DFT results

With r2SCAN, we obtain for ZnHgSTe [P63mc] a lattice constant a of 4.268 Å and a lattice constant c of 13.80 Å.
Calculations on boron replacing carbon (BC) (site 6 of 6) in Al2Nb7HfC6 [P3m1] (with 4.17% boron) with r2SCAN yield a lattice constant a of 3.154 Å, a lattice constant c of 24.43 Å, a mean distance from the doped site to its 6 nearest neighbours of 2.272 Å and a change in volume per atom of 0.150 %.